First-principles data

formula, symmetry, theory, remark, "energy of mixing ΔE_mix (reference states: In₂Ga₂P₃Sb and Al₂Ga₂P₃Sb, both in space group R3m) [meV atom⁻¹]"
Al₃InGa₄P₆Sb₂, Pm, GFN1-xTB (tight binding), doubtful: it includes the strain energy of another functional's geometry, -63.93